First-principles data

With r2SCAN+SOC, we obtain for Chevrel-phase Mo6YSe8 (crystal structure from r2SCAN) a mean Fermi velocity of 1.53 ×10⁵ m/s.
With r2SCAN+rVV10, we obtain for a shorted capacitor of polar (Pca21) Hf0.5Zr0.5O2 (001) between N-ended WN(0001) electrodes (8 cation planes thick, ordered alloy, NiAs-type WN strained to fit the film, abrupt single-domain model, polarization counted from cubic fluorite, at the interface that the polarization points away from) (remark: not checked against measurements; the electrode is strained by up to 7.2%; the relaxation didn't fully converge; an electrode reconstructed) an areal density of contacts from the film's Hf to the electrode's W of 7.6 per nm², a shortest length of contacts from the film's Hf to the electrode's W of 3.91 Å and a mean length of contacts from the film's Hf to the electrode's W of 3.92 Å.
Calculations on pyridine adsorbed on amorphous Si3N4 surface with 4.3 NH2 nm⁻² and 4.3 NH nm⁻² (surface cell area 1.16 nm²) with rev-vdW-DF2//r2SCAN+rVV10 (remark: not checked against measurements; one patch of a glass that a learned potential made; the slab has a lower form) yield a molecular adsorption energy (negative if bound) of -0.63 eV.
Calculations on a Ga atom (bonded to 4 O; 2.42 Å from the defect) at interstitial H (charge +1; as a hydroxyl; nearest metals Ga at 2.4 Å, Ga at 2.5 Å, Zn at 2.9 Å, Zn at 3.1 Å and Ga at 3.2 Å) in amorphous InGaZnO4 of low density (5.24 g/cm³) with r²SCAN (remark: such values missed their lab check; a learned potential made the glass) yield a quadrupole coupling C_Q of ⁷¹Ga of 19.9 MHz and a field-gradient asymmetry η of 0.60.
Calculations on an isolated neutral Ca–Se atom pair (ΔE = E_pair − ΣE_atom, lowest electronic state identified) with scalar-relativistic Hartree-Fock (remark: not checked against measurements) yield an interaction energy (0.25 Å apart) of 7505.9 eV, an interaction energy (0.3 Å apart) of 4883.0 eV, an interaction energy (0.35 Å apart) of 3365.4 eV, an interaction energy (0.4 Å apart) of 2424.2 eV, an interaction energy (0.45 Å apart) of 1736.1 eV and an interaction energy (0.5 Å apart) of 1247.2 eV.
With LAK on r2SCAN geometries, we obtain for an In atom (bonded to 6 O; 3.99 Å from the defect) at an O vacancy (charge 0; the missing O was bonded to 4 In; nearest metals In at 2.0 Å, In at 2.1 Å, In at 2.3 Å, In at 2.4 Å and In at 3.5 Å) in amorphous oxide of In and Zn in the atomic ratio 5:1 (remark: such values missed their lab check, which had only other elements; a learned potential made the glass; it may ionize in a larger cell) a quadrupole coupling C_Q of ¹¹⁵In of -139 MHz.
With r²SCAN, we obtain for an H on metal at an O vacancy holding two H (charge 0) in amorphous In-Ga-Zn-O (In:Ga:Zn = 2:3:1) (remark: such values missed their lab check, which had only other elements; a learned potential made the glass) a size of the quadrupole coupling C_Q of ²H (mean over 4 sites) of 0.076 MHz, a size of the quadrupole coupling C_Q of ²H (lowest of 4 sites) of 0.062 MHz, a size of the quadrupole coupling C_Q of ²H (highest of 4 sites) of 0.090 MHz and a scatter (1σ) of the size of the quadrupole coupling C_Q of ²H (over 4 sites) of 0.013 MHz.
Calculations on an isolated neutral C–Cs atom pair (lowest electronic state found, unrestricted calculation) with scalar-relativistic r2SCAN yield a net number of unpaired spins (1.6 Å apart) of 1, a net number of unpaired spins (1.8 Å apart) of 1, a net number of unpaired spins (2 Å apart) of 3 and a net number of unpaired spins (2.2 Å apart) of 3.
Calculations on the gas-phase dissociative electron attachment e⁻ + GeH3(OH) → GeH3 + OH⁻ with B2GP-PLYP-D3(BJ)//ωB97X-D3(BJ) (remark: not checked against measurements) yield a thermochemical threshold energy at 0 K of 2.51 eV.
With B2GP-PLYP-D3(BJ)//ωB97X-D3(BJ), we obtain for dissociative ionization of gaseous BClI2 into BI2 + Cl⁺ + 2 e⁻ by electron impact (remark: not checked against measurements) a thermochemical threshold energy at 0 K of 17.78 eV.
With r2SCAN+rVV10, we obtain for the reaction O(g) → O(surface) on O adsorbed on clean Cu(100), coverage 7.9 nm⁻² (1.01 nm² supercell) (remark: this method missed its lab check) a mean reaction energy (from zero up to this coverage) of -4.90 eV.
Calculations on the gas-phase ion-pair formation e⁻ + SiH(NsBu2) → Si(NsBu2)⁺ + H⁻ + e⁻ with B2GP-PLYP-D3(BJ)//ωB97X-D3(BJ) (remark: not checked against measurements) yield a thermochemical threshold energy at 0 K of 8.39 eV.